LAK ΔSCF on r2SCAN geometries predicts that the O atom (of those within 4 Å) whose 1s level changes most at interstitial H (charge -1) in amorphous In-Ga-Zn oxide (In:Ga:Zn = 5:1:3) (remark: not checked against measurements; a learned potential made the glass; some sites include a lasting rearrangement of the glass; most sites probably have a lower form) has a scatter (1σ) of the core-level O 1s binding-energy shift (over 16 sites) of 0.37 eV.

HSE06 ΔSCF on r2SCAN geometries gives a hydroxyl's O at interstitial H (charge -1; with two electrons trapped on metals) in non-crystalline In–Ga–Zn oxide with [In]:[Ga]:[Zn] = 2:2:1 (remark: a learned potential made the glass; some sites may ionize in a larger cell; some sites aren't minima in HSE06; some sites include a lasting rearrangement of the glass; most sites are probably less stable than at charge +1) a scatter (1σ) of the core-level O 1s binding-energy shift (over 32 sites) of 0.51 eV.

LAK ΔSCF on r2SCAN geometries gives a hydroxyl's O at an O vacancy holding two H (charge +2) in reduced-density amorphous InGaZnO₄ (ρ = 4.75 g cm⁻³) (remark: a learned potential made the glass; some sites include a lasting rearrangement of the glass) a scatter (1σ) of the core-level O 1s binding-energy shift (over 8 sites) of 0.28 eV.

LAK ΔSCF on r2SCAN geometries predicts that the O atom (of those within 4 Å) whose 1s level changes most at an O vacancy holding one H (charge -1; with two electrons trapped on metals) in a-InZnO (In:Zn = 1:5) (remark: not checked against measurements; a learned potential made the glass; most sites may ionize in a larger cell; most sites are probably less stable than at charge +1) has a scatter (1σ) of the core-level O 1s binding-energy shift (over 5 sites) of 0.28 eV.

HSE06 ΔSCF on r2SCAN geometries predicts that a hydroxyl's O at interstitial H (charge -1; with two electrons trapped on metals) in a-InGaO (In:Ga = 1:1) (remark: a learned potential made the glass; some sites may ionize in a larger cell; some sites aren't minima in HSE06; most sites include a lasting rearrangement of the glass; most sites are probably less stable than at charge +1) has a scatter (1σ) of the core-level O 1s binding-energy shift (over 16 sites) of 0.56 eV.

LAK ΔSCF on r2SCAN geometries gives the O atom (of those within 4 Å) whose 1s level changes most at an O vacancy (charge +2) in amorphous In-Ga-Zn oxide (In:Ga:Zn = 2:1:2) (remark: not checked against measurements; a learned potential made the glass; some sites include a lasting rearrangement of the glass) a scatter (1σ) of the core-level O 1s binding-energy shift (over 16 sites) of 0.52 eV.

HSE06 ΔSCF on r2SCAN geometries gives the O atom (of those within 4 Å) whose 1s level changes most at an O vacancy (charge +2) in a-InGaO (In:Ga = 1:5) (remark: not checked against measurements; a learned potential made the glass; some sites aren't minima in HSE06; some sites include a lasting rearrangement of the glass) a scatter (1σ) of the core-level O 1s binding-energy shift (over 8 sites) of 0.73 eV.

HSE06 ΔSCF on r2SCAN geometries gives the O atom (of those within 4 Å) whose 1s level changes most at interstitial H (charge -1) in a-InZnO (In:Zn = 5:1) (remark: not checked against measurements; a learned potential made the glass; some sites include a lasting rearrangement of the glass; most sites probably have a lower form) a scatter (1σ) of the core-level O 1s binding-energy shift (over 8 sites) of 0.29 eV.

HSE06 ΔSCF on r2SCAN geometries predicts that the O atom (of those within 4 Å) whose 1s level changes most at an O vacancy (charge +2) in a-GaZnO (Ga:Zn = 1:2) (remark: not checked against measurements; a learned potential made the glass; most sites include a lasting rearrangement of the glass) has a scatter (1σ) of the core-level O 1s binding-energy shift (over 7 sites) of 0.45 eV.

HSE06 ΔSCF on r2SCAN geometries predicts that the O atom (of those within 4 Å) whose 1s level changes most at an O vacancy (charge +2) in a-GaZnO (Ga:Zn = 2:1) (remark: not checked against measurements; a learned potential made the glass; some sites include a lasting rearrangement of the glass) has a scatter (1σ) of the core-level O 1s binding-energy shift (over 6 sites) of 0.40 eV.

r2SCAN ΔSCF predicts that the O atom (of those within 4 Å) whose 1s level changes most at an O vacancy holding one H (charge -1; with two electrons trapped on metals) in amorphous In-Ga-Zn oxide (In:Ga:Zn = 10:1:1) (remark: not checked against measurements; a learned potential made the glass; most sites may ionize in a larger cell; some sites include a lasting rearrangement of the glass; most sites are probably less stable than at charge +1) has a scatter (1σ) of the core-level O 1s binding-energy shift (over 9 sites) of 0.36 eV.

HSE06 ΔSCF on r2SCAN geometries gives the O atom (of those within 4 Å) whose 1s level changes most at an O vacancy (charge +2) in a-In₂O₃ (remark: not checked against measurements; a learned potential made the glass; some sites aren't minima in HSE06; some sites include a lasting rearrangement of the glass) a scatter (1σ) of the core-level O 1s binding-energy shift (over 16 sites) of 0.44 eV.

r2SCAN ΔSCF gives a hydroxyl's O at interstitial H (charge -1; with two electrons trapped on metals) in a-GaZnO (Ga:Zn = 1:1) (remark: a learned potential made the glass; some sites may ionize in a larger cell; most sites include a lasting rearrangement of the glass; most sites are probably less stable than at charge +1) a scatter (1σ) of the core-level O 1s binding-energy shift (over 8 sites) of 0.29 eV.

LAK ΔSCF on r2SCAN geometries gives the O atom (of those within 4 Å) whose 1s level changes most at an O vacancy holding one H (charge +1) in a-InZnO (In:Zn = 1:1) (remark: not checked against measurements; a learned potential made the glass; some sites include a lasting rearrangement of the glass) a scatter (1σ) of the core-level O 1s binding-energy shift (over 12 sites) of 0.26 eV.

LAK ΔSCF on r2SCAN geometries predicts that a hydroxyl's O at interstitial H (charge -1; with two electrons trapped on metals) in non-crystalline In–Ga–Zn oxide with [In]:[Ga]:[Zn] = 2:1:3 (remark: a learned potential made the glass; most sites may ionize in a larger cell; most sites include a lasting rearrangement of the glass; most sites are probably less stable than at charge +1) has a scatter (1σ) of the core-level O 1s binding-energy shift (over 8 sites) of 0.48 eV.

r2SCAN ΔSCF gives the O atom (of those within 4 Å) whose 1s level changes most at an O vacancy (charge +2) in non-crystalline In–Ga–Zn oxide with [In]:[Ga]:[Zn] = 1:2:1 (remark: not checked against measurements; a learned potential made the glass; some sites include a lasting rearrangement of the glass) a scatter (1σ) of the core-level O 1s binding-energy shift (over 16 sites) of 0.42 eV.

r2SCAN ΔSCF gives the O atom (of those within 4 Å) whose 1s level changes most at an O vacancy holding one H (charge -1; with two electrons trapped on metals) in a-InGaO (In:Ga = 1:2) (remark: not checked against measurements; a learned potential made the glass; some sites may ionize in a larger cell; most sites are probably less stable than at charge +1) a scatter (1σ) of the core-level O 1s binding-energy shift (over 5 sites) of 0.44 eV.

HSE06 ΔSCF on r2SCAN geometries predicts that a hydroxyl's O at interstitial H (charge +1) in non-crystalline In–Ga–Zn oxide with [In]:[Ga]:[Zn] = 5:1:6 (remark: a learned potential made the glass; some sites include a lasting rearrangement of the glass) has a scatter (1σ) of the core-level O 1s binding-energy shift (over 16 sites) of 0.36 eV.

LAK ΔSCF on r2SCAN geometries gives the O atom (of those within 4 Å) whose 1s level changes most at an O vacancy holding one H (charge +1) in a-InZnO (In:Zn = 1:2) (remark: not checked against measurements; a learned potential made the glass; some sites include a lasting rearrangement of the glass) a scatter (1σ) of the core-level O 1s binding-energy shift (over 6 sites) of 0.23 eV.

r2SCAN ΔSCF gives the O atom (of those within 4 Å) whose 1s level changes most at interstitial H (charge -1) in a-GaZnO (Ga:Zn = 1:5) (remark: not checked against measurements; a learned potential made the glass; some sites include a lasting rearrangement of the glass; most sites probably have a lower form) a scatter (1σ) of the core-level O 1s binding-energy shift (over 8 sites) of 0.56 eV.